First-principles data

Ti2Ta2N3 in I4/mmm; HSE06; ΔEf: -1.40 eV atom⁻¹